Calculations on C3 N3 Ti4 V2 [P4mm] with GGA-PBEsol yield a mean density of states in a window of roughly ±0.4 eV centred on EF of 0.416 states/eV per atom.
With HSE12s, we obtain for a sheet of ZrTe (remark: doubtful) a computed ε(lowest unoccupied) − ε(highest occupied) of 0.076 eV.
With r²SCAN+SOC, we obtain for a 2D form of Ge1 S1 (remark: doubtful) an ionization potential of 6.72 eV.
Calculations on substitutional zirconium on the copper site (Zr_Cu) in chalcopyrite CuGaTe2 (substituted fraction x = 1/8) with r²SCAN (remark: doubtful: the moment doesn't fit the electron count, so bands are partly filled on this k-mesh) yield a net spin magnetic moment per cell of 2.151 μB and a largest atomic spin magnetic moment of 0.963 μB.
Calculations on ordered Rb0.5K0.5C [Pnma] with HSE yield a volume of 25.6 A^3/atom.
Calculations on Co2 Fe1 Si1 [Pm-3m] with PET-OMat-S (machine-learned potential) yield a volume of 11.0 A^3/atom.
With mBEEF, we obtain for the (001) surface plane of Al2 Co1 Hf1 [Cmcm] (film 13.2 angstroms in thickness) (remark: doubtful: it includes the strain energy of another functional's geometry) a γ_surf of 2.19 J m-2.
With HSE, we obtain for the (001) surface of SrPd5Bi2 [Immm] (11.5 Å film) (remark: doubtful: it includes the strain energy of another functional's geometry) a γ_surf of 0.94 J m-2.
With r²SCAN, we obtain for the (110) surface plane of Pd3 Ti4 V1 [P4/mmm] (film 10.2 angstroms in thickness) (remark: doubtful) a mean nearest-neighbour distance of 2.675 Å, a film thickness t from the outermost nuclear positions of 8.712 Å and a closest atom–atom distance of 2.613 Å.
Calculations on neutral interstitial antimony (Sb_i) in La3 Sb1 [Pm-3m] (simulation box of 32 atoms) with r²SCAN yield a maximum change in position of a host atom of 1.318 Å.
Calculations on a neutral vacancy on the boron sublattice (V_B) in B3 Be3 F4 Na1 O9 Sr3 [R3m] (simulation box of 46 atoms) with GGA-PBEsol (remark: doubtful: the run may have ended in a false, metastable or unconverged electronic or spin state) yield a net spin magnetic moment per cell of 3 μB.
Calculations on the (110) surface plane of Ag1 Ba1 Se3 Y1 [Cmcm] (film 4.0 angstroms in thickness) with HSE yield a computed VBM–CBM gap of 1.95 eV.
With DFT-LDA, we obtain for the (110) surface plane of Al2 In1 Ni3 [P4/mmm] (film 8.3 angstroms in thickness) a mean density of states in a window of roughly ±0.2 eV centred on EF of 0.492 states/eV per atom.
Calculations on Hf1 N1 Ti2 [Cmmm] with WC yield a mean density of states in a window of roughly ±0.4 eV centred on EF of 0.553 states/eV per atom.
With HSE, we obtain for the (0001) surface plane of Cd2 Eu1 Sb2 [P-3m1] (film 14.9 angstroms in thickness) a largest atomic spin magnetic moment of 6.984 μB.
With HSE, we obtain for the (10-10) surface plane of Bi1 K1 S2 [P-3m1] (film 10.5 angstroms in thickness) a γ_surf of 0.28 J m-2.
Calculations on VZn3Pt5 [Imm2] with vdW-DF2 (remark: doubtful: it includes the strain energy of another functional's geometry) yield an energy of mixing ΔE_mix (reference states: VZn8 and VPt8, both in space group I4/mmm) of -253.8 meV atom⁻¹.
With HSE, we obtain for a neutral vacancy on the tin sublattice (V_Sn) in La2 O1 Sn2 Y2 [I4/mmm] (simulation box of 35 atoms) a mean density of states in a window of roughly ±0.4 eV centred on EF of 0.714 states/eV per atom.
With GGA-PBEsol, we obtain for the (11-20) surface plane of Ag2 Pd7 [P-31m] (film 9.6 angstroms in thickness) a γ_surf of 1.74 J m-2.
Calculations on the (11-20) surface plane of Au2 Cu1 Sr1 [R-3m] (film 11.1 angstroms in thickness) with HSE (remark: doubtful: it includes the strain energy of another functional's geometry) yield a γ_surf of 0.76 J m-2.
With HSEsol, we obtain for Ti2AlC MAX phase [P63/mmc] a mean density of states in a window of roughly ±0.4 eV centred on EF of 0.251 states/eV per atom.
With HSE, we obtain for substitutional calcium on the manganese site (Ca_Mn) in full-Heusler MnCo2Si (substituted fraction x = 1/8) (remark: doubtful: it includes the strain energy of another functional's geometry) a substitution energy of 3.21 eV.
Calculations on ordered Zr0.5Ti0.5Te2 [C2/m] with r²SCAN+D3(BJ) yield a lattice parameter a of 14.89 Å, a unit-cell edge length b of 3.878 Å, a c of 13.44 Å, a crystallographic density Dx of 6.229 g cm⁻³, a mean nearest-neighbour distance of 2.810 Å and a conventional-cell β of 116.9 deg.
With rev-vdW-DF2, we obtain for substitutional selenium on the tellurium site (Se_Te) in S2 Sn3 Te2 [P-1] (substituted fraction x = 1/10) a mean density of states in a window of roughly ±0.4 eV centred on EF of 0.374 states/eV per atom.
With SOGGA, we obtain for the (100) surface plane of Al1 Au2 [Pnma] (film 6.8 angstroms in thickness) a mean density of states in a window of roughly ±0.2 eV centred on EF of 0.399 states/eV per atom.
With r²SCAN, we obtain for substitutional cobalt on the aluminum site (Co_Al) (site 3 of 3) in Al4 C1 O4 [Cmc21] (substituted fraction x = 1/16) a net spin magnetic moment per cell of 4 μB and a largest atomic spin magnetic moment of 2.737 μB.
Calculations on a neutral manganese antisite on the zinc site (Mn_Zn) in Au5 Mn1 Zn2 [Pbam] (simulation box of 32 atoms) with r²SCAN yield a mean outward displacement of first-shell atoms from the defect site of 0.007 Å and a maximum change in position of a host atom of 0.054 Å.
Calculations on Co1 Pt2 [I4/mmm] with r²SCAN yield a volume of 14.0 A^3/atom.
Calculations on Al2 Ru5 Ta2 Ti1 [P4/mmm] with rev-vdW-DF2 yield a computed VBM–CBM gap of 0.00 eV.
With MS1, we obtain for Cd3Hg5Se8 [Pm] a computed ε(lowest unoccupied) − ε(highest occupied) of 0.000 eV.
With DFT-LDA, we obtain for Mg substituting for Sn in SnGeSi10 [P3m1] (1 in 4) (remark: doubtful) a substitution energy of 1.03 eV.
Calculations on Ge2 Nd1 Pd1 [Cmcm] with GGA-PBEsol yield a total magnetic moment per atom of 0.85 μ_B/atom.